DFT results

According to r²SCAN+U+rVV10, Na$_{2}$VBr$_{2}$Cl$_{2}$ [Cmmm] has a density of 3.16 g/cm³ and an energy above competing phases of 13 meV/atom.
At the r²SCAN+rVV10 level, trigonal dititanium carbide [R$\bar{3}$m] shows a density of 4.56 g/cm³, an energy above competing phases of 23 meV/atom, a cohesive energy of 6.59 eV/atom and a states at Fermi level of 0.66 per eV per atom.
According to r²SCAN+rVV10, Cs$_{2}$BiCuBr$_{6}$ [Fm$\bar{3}$m] has a density of 5.14 g/cm³, an energy above competing phases of 12 meV/atom and a cohesive energy of 2.98 eV/atom.
At the r²SCAN level, Lu$_{3}$Y$_{7}$In$_{6}$ [P$\bar{6}$2m] shows a density of 6.62 g/cm³, an energy above competing phases of 39 meV/atom, a cohesive energy of 4.01 eV/atom and a states at Fermi level of 1.10 per eV per atom.
At the r²SCAN+rVV10 level, CdInAsS [R3m] shows a density of 5.21 g/cm³, an energy above competing phases of 20 meV/atom and a cohesive energy of 3.08 eV/atom.
According to r²SCAN+rVV10, Na$_{5}$VS$_{4}$Cl$_{2}$ [Amm2] has a density of 2.11 g/cm³, an energy above competing phases of 54 meV/atom and a cohesive energy of 3.62 eV/atom.
According to GGA-PBEsol, LiYIn2 [Cmcm] has a density of 6.05 g/cm³ and a states at Fermi level of 0.37 per eV per atom.
At the r²SCAN+D4 level, LaBi2O4I [P4/mmm] shows a density of 8.00 g/cm³ and an energy above competing phases of -61 meV/atom.
According to r²SCAN, Rh$_{2}$IrH [P$\bar{3}$m1] has a density of 15.09 g/cm³, an energy above competing phases of 65 meV/atom, a cohesive energy of 5.05 eV/atom and a states at Fermi level of 0.99 per eV per atom.
At the rev-vdW-DF2 level, Cs$_{2}$Cu$_{2}$GeS$_{4}$ [C222] shows a density of 4.17 g/cm³ and an energy above competing phases of 47 meV/atom.
At the r²SCAN level, CaGaF5 [C2/c] shows a density of 3.48 g/cm³, an energy above competing phases of -2 meV/atom and a cohesive energy of 4.81 eV/atom.
At the r²SCAN level, silver bismuth sulphide (AgBiS$_{2}$) [C2/c] shows a density of 6.77 g/cm³ and a cohesive energy of 3.08 eV/atom. In experiments on AgBiS2 (matildite, P-3m1), the density is 6.9 g/cm³ (specific gravity of mineral).
According to r²SCAN+rVV10, BiPtI [R$\bar{3}$m] has a density of 10.17 g/cm³, a cohesive energy of 3.54 eV/atom and a states at Fermi level of 0.276 per eV per atom.
At the r²SCAN level, double perovskite Sr$_{2}$CaWO$_{6}$ [P2$_{1}$/c] shows a density of 5.93 g/cm³, an energy above competing phases of -40 meV/atom and a cohesive energy of 6.13 eV/atom.
According to r²SCAN, SrPd3H2 [R-3m] has a density of 7.98 g/cm³ and an energy above competing phases of 30 meV/atom.
At the r²SCAN+U level, MgCrMoO$_{4}$ [Imma] shows a density of 4.99 g/cm³ and an energy above competing phases of 12 meV/atom.
At the r²SCAN level, CsMoN$_{2}$ [Fd$\bar{3}$m] shows a density of 5.19 g/cm³, an energy above competing phases of 9 meV/atom, a cohesive energy of 4.55 eV/atom and a states at Fermi level of 0.34 per eV per atom.
At the r²SCAN level, KBaVO$_{4}$ [Pnma] shows a density of 4.07 g/cm³, an energy above competing phases of -27 meV/atom and a cohesive energy of 5.58 eV/atom.
According to r²SCAN+rVV10, stibiotantalite (TaSbO$_{4}$) has a density of 7.63 g/cm³, an energy above competing phases of -40 meV/atom and a cohesive energy of 6.23 eV/atom. Experimentally, TaSbO4 (Pna21) has a density of 7.46 g/cm³ (stibiotantalite).
At the r²SCAN level, Hf$_{3}$Nb$_{3}$H [Pmm2] shows a density of 10.91 g/cm³, a cohesive energy of 5.87 eV/atom and a states at Fermi level of 1.105 per eV per atom.
According to r²SCAN, Rb2O2 [Immm] has a density of 3.81 g/cm³, an energy above competing phases of -93 meV/atom and a cohesive energy of 2.92 eV/atom. Experiment gives Rb2O2 (Immm) a density of 3.65 g/cm³ (273 K).
According to r²SCAN, syngenite K$_{2}$Ca(SO$_{4}$)$_{2}$·H$_{2}$O has a density of 2.60 g/cm³, an energy above competing phases of -5 meV/atom and a cohesive energy of 4.49 eV/atom. Experimentally, it has a density of 2.57 g/cm³ (syngenite, 293 K).
According to r²SCAN, ZrNb2GeC2 [P63/mmc] has a density of 7.44 g/cm³, an energy above competing phases of 24 meV/atom, a cohesive energy of 7.01 eV/atom and a states at Fermi level of 0.33 per eV per atom.
At the r²SCAN level, NaBaPtH$_{3}$ [P6$_{3}$/mmc] shows a density of 6.05 g/cm³, an energy above competing phases of 30 meV/atom and a cohesive energy of 3.18 eV/atom.
At the GGA-PBEsol level, BaInSn4 [P6/mmm] shows a density of 6.92 g/cm³ and a states at Fermi level of 0.47 per eV per atom.
At the r²SCAN level, CuRhO$_{2}$ [P6$_{3}$/mmc] shows a density of 7.04 g/cm³, an energy above competing phases of -36 meV/atom and a cohesive energy of 4.56 eV/atom.
According to r²SCAN, AgBiSbAs$_{5}$P$_{8}$ [Pnma] has a density of 4.52 g/cm³, an energy above competing phases of 34 meV/atom and a cohesive energy of 3.07 eV/atom.
At the r²SCAN+rVV10 level, BaI2 [Pmn21] shows a density of 4.53 g/cm³ and a cohesive energy of 3.76 eV/atom. Experiment gives BaI2 (Pnma) a density of 5.1 g/cm³ (298 K) and a cohesive energy of 237 kcal/mol.
At the r²SCAN level, Sc$_{2}$HfZr$_{4}$Ir$_{3}$ [P4/mbm] shows a density of 9.58 g/cm³, a cohesive energy of 6.53 eV/atom and a states at Fermi level of 0.70 per eV per atom.
At the GGA-PBE level, CaPdSi [Pnma] shows a density of 5.02 g/cm³, an energy above competing phases of 40 meV/atom, a cohesive energy of 4.14 eV/atom and a states at Fermi level of 0.53 per eV per atom.
At the r²SCAN level, Th$_{4}$C$_{3}$N [Pm$\bar{3}$m] shows a density of 10.75 g/cm³, an energy above competing phases of 1 meV/atom, a cohesive energy of 7.19 eV/atom and a states at Fermi level of 0.39 per eV per atom.
According to r²SCAN, LiScSe$_{2}$ [P$\bar{3}$m1] has a density of 3.85 g/cm³, a cohesive energy of 4.41 eV/atom and a states at Fermi level of 0.206 per eV per atom.